Simulation summary

| crystal | theory | remark | thermochemical threshold energy at 0 K [eV] |
|---|---|---|---|
| gas-phase electron-impact dissociative ionization SnF₂(NH₂) + e⁻ → F⁺ + SnF(NH₂) + 2e⁻ | PBE0-D3(BJ)//ωB97X-D3(BJ) | not checked against measurements | 20.36 |
| gas-phase dissociative electron attachment e⁻ + SiMe3(nPr) → SiMe3⁻ + nPr | r2SCAN-D4//ωB97X-D3(BJ) | not checked against measurements | 2.76 |
| fragmentation of gaseous RuCl₂(OH) into RuCl₂ and OH⁻ upon electron capture | r2SCAN-D4//ωB97X-D3(BJ) | not checked against measurements; a ground state's spin is unsure | 1.15 |
| the gas-phase dissociative ionization e⁻ + ZnMe(NCO) → ZnMe⁺ + NCO + 2 e⁻ | ωB97M-V//ωB97X-D3(BJ) | not checked against measurements | 11.85 |
| gas-phase electron-impact dissociative ionization e + Zn(SiH₃)₂ → Zn(SiH₃)⁺ + SiH₃ + 2e | CCSD(T)//ωB97X-D3(BJ) | not checked against measurements | 9.72 |
| gas-phase dissociative ionization e⁻ + MoF5(SMe) → MoF5 + SMe⁺ + 2 e⁻ | PBE0-D3(BJ)//ωB97X-D3(BJ) | not checked against measurements | 10.44 |
| gas-phase dissociative electron attachment e⁻ + SeMe(vinyl) → SeMe + C2H3⁻ | B2GP-PLYP-D3(BJ)//ωB97X-D3(BJ) | not checked against measurements | 2.50 |
| dissociative electron capture by gaseous NiI(NH₂) to give Ni(NH₂) + I⁻ | PBE0-D3(BJ)//ωB97X-D3(BJ) | not checked against measurements | 0.14 |